{"compound": "Mn-Co compound MnCo₅", "space_group": "P4/mmm", "method": "MEAM (force field)", "incompressibility [GPa]": 188}
{"compound": "Ru-Rh-Al compound Ru₂RhAl₃", "space_group": "P4/mmm", "system": "neutral aluminum vacancy (V_Al) (next to 4 Rh and 4 Ru), 24-atom cell, from the pure elements", "method": "r2SCAN+SOC", "E_form [eV]": 4.48}
{"compound": "α-CaAlF5", "space_group": "C2/c", "method": "G0W0+BSE", "Eb (lowest direct exciton) [eV]": 1.865, "first bright exciton energy EX [eV]": 10.61, "589 nm refractive index with excitonic contributions included": 1.355}
{"compound": "V2Cr2GaSe8", "space_group": "Imm2", "system": "(110) surface, 5.0 Å film", "method": "PBEsol+DMFT", "maximum PM-phase persistent d-shell moment [μ_B]": 3.265, "highest instantaneous on-site magnetic moment of the d electrons [μ_B]": 3.519}
{"compound": "AlSnO₃ (aluminum tin oxide)", "space_group": "P3̄1m", "system": "(112̄0) face, 5.0 Å film", "method": "r2SCAN", "specific surface energy [J/m²]": 1.05}
{"compound": "ordered Ga₀.₈Al₀.₂As", "space_group": "Cm", "system": "(010) face, 6.0 Å film", "method": "MACE-MPA-0 (machine-learned potential)", "specific surface energy [J/m²]": 0.60}
{"compound": "Au-Cu-Sn compound Au₅CuSn₆", "space_group": "P3̄1m", "system": "(101̄0) face, 19.3 Å film", "method": "PBEsol", "specific surface energy [J/m²]": 0.77}
{"compound": "Pd-Cu-Zn compound Pd₆CuZn₂", "space_group": "Fmmm", "system": "neutral antisite copper on the palladium sublattice (Cu_Pd) (next to 2 Cu, 8 Pd and 2 Zn), 27-atom cell", "method": "HSE12s", "D(E) averaged from about 0.4 eV below to about 0.4 eV above EF [states/eV per atom]": 0.246}
{"compound": "Ti-Ta-Mo compound TiTa₂Mo", "space_group": "Immm", "system": "tin incorporated on the tantalum sublattice (Sn_Ta), 1 in 18", "method": "PBEsol", "substitution energy E_sub [eV]": -0.17}
{"compound": "IrSn2", "space_group": "Fm-3m", "system": "Be substituting for Sn, 3.12% Be", "method": "r2SCAN+SOC", "D(E) averaged from about 0.4 eV below to about 0.4 eV above EF [states/eV per atom]": 0.440}
{"compound": "W5MoAl2", "space_group": "P-4m2", "system": "neutral Mo vacancy, 32-atom cell", "method": "HISS", "D(E) averaged from about 0.4 eV below to about 0.4 eV above EF [states/eV per atom]": 0.340}
{"compound": "chi-Fe₅C₂", "system": "(001) face, 4.9 Å film", "method": "PBEsol", "D(E) averaged from about 0.2 eV below to about 0.2 eV above EF [states/eV per atom]": 0.856, "spin polarization near the Fermi level [%]": -26.58, "largest on-site spin moment [μ_B]": 2.523}